Calculated properties

MgTiN2 in Pnma, neutral N vacancy, N-rich by r²SCAN => defect formation enthalpy ΔHf 3.13 eV
W₃Lu₂O₁₂ in Ia3̄d by r²SCAN => volume per atom 18.4 A^3/atom
Cr₂CuNa₂O₈ in P1̄ by r²SCAN+U+rVV10 => modulus of rigidity (G) 20 GPa, elastic modulus (E) 52 GPa
PtTe in P4/nmm by r²SCAN+rVV10 => modulus of rigidity (G) 39 GPa, elastic modulus (E) 97 GPa
CoLuGeO₅ in Pbam by r²SCAN => formation enthalpy -2.35 eV/atom
(001)-oriented Y₂NaOF₅ surface in I4̄m2 by r²SCAN => specific surface energy 0.60 J m-2
NaAg3Ru2(SO4)6 in P-1 by r²SCAN+U => D_calc 3.99 g/cm3, decomposition energy ΔEd (compound minus competing phases) -11 meV atom⁻¹
Ac2TeSe in Fd-3m by r²SCAN+rVV10 => modulus of rigidity (G) 26 GPa, elastic modulus (E) 70 GPa
Mo₃HfScC₅ in P6₃mc by r²SCAN => formation enthalpy -0.43 eV/atom
HfS₂ in Ibam by HSE => calculated direct gap Eg^dir 2.02 eV
LuRbO₂ in R3̄m by r²SCAN+U, at the ground state's structure => estimated depth of the Ce³⁺ 5d level below the conduction band edge 0.44 eV
AlTaGe in Cmcm by GGA-PBEsol => volume per atom 16.1 A^3/atom
WAlGe in P3212 by r²SCAN => D_calc 10.53 g/cm3, decomposition energy ΔEd (compound minus competing phases) 20 meV atom⁻¹, cohesive energy per atom 5.22 eV/atom, N(EF) 0.58 per eV per atom
(001)-oriented RuSc₃Br₄ surface in Pnma by r²SCAN => specific surface energy 0.10 J m-2
GdSc23Te12S24 in Pmm2 by r²SCAN+rVV10 => modulus of rigidity (G) 33 GPa, elastic modulus (E) 83 GPa
MoSeS in P3m1 by DD-r²SCANH with spin-orbit coupling => offset of the lowest direct gap above the band gap computed with DD-r²SCANH 0.66 eV
Nb₄KSi₈N₁₆ in P6̄m2 by r²SCAN => formation enthalpy -1.19 eV/atom
TaIr5Zn2 in I4/mmm by r²SCAN => modulus of rigidity (G) 144 GPa, elastic modulus (E) 367 GPa
Ra2AuI3 in P21/m by r²SCAN+rVV10 => bulk modulus 25 GPa
AlZr3GeSiTe3 in Pmn21 by r²SCAN+rVV10 => formation enthalpy -0.86 eV/atom
Ag₃Mg₂O₆As in Cm by r²SCAN => volume per atom 14.2 A^3/atom
(001)-oriented SnMgCu₂S₄ surface in I4̄2m by r²SCAN+rVV10 => VBM depth below vacuum 5.16 eV
Ca5Pd2 in C2/c, interstitial H by r²SCAN => binding energy Eb of one inserted H atom 0.72 eV, excess volume of the cell with one added H atom over the pristine cell -8.1 Å3, change in total magnetic moment of the cell on adding one H atom 0.00 μ_B
Fe₇Zr₄Si in P3̄m1 by r²SCAN => D_calc 7.28 g/cm3, decomposition energy ΔEd (compound minus competing phases) 8 meV atom⁻¹, cohesive energy per atom 5.33 eV/atom, N(EF) 0.43 per eV per atom